Ir(CH2CHCH2)(CO)3 + O → Ir(CH2CHCH2)(CO)2 + CO2 reaction with all species adsorbed on Ir(211) | optB88-vdW//rev-vdW-DF2 (remark: the same calculation in rev-vdW-DF2 missed its lab check) | activation energy Ea (reference: reactants adsorbed separately): 0.83 eV
reaction Ru(CH2CHCHCH2)(PhEt)* + O* → Ru(PhEt)* + CH2CHCHCH2O* on Ru(10-11), PhEt: ethylbenzene | RPBE//rev-vdW-DF2 (remark: an adsorbate's ring lies on the surface, and has nearly left its metal; the barrier may be far too high, as the path may not begin at the reactant's lowest pose; an earlier saddle may be higher) | activation energy Ea (reference: reactants adsorbed separately): 2.17 eV
reaction Rh(Me-amd)(CO)2* + O* → Rh(CH3NC(CH3)NCH2)(CO)2* + OH* on Rh(111) precovered with 10.2 O per nm², 1.57 nm² cell, Me-amd: N,N'-dimethylacetamidinate | RPBE//rev-vdW-DF2 (remark: the barrier may be too high, as the path starts above the reactants' lowest state) | activation energy Ea (reference: reactants adsorbed separately): 0.03 eV
MoO2Br2* + Al* → MoO2Br* + AlBr* on Mo(110) (14.3 Al/nm² precoverage), 1.12 nm² cell | rev-vdW-DF2 (remark: this method missed its lab check on clean surfaces' barriers; an adsorbed state may be short-lived; it may split as it lands) | activation energy Ea (reference: reactants adsorbed separately): 0.50 eV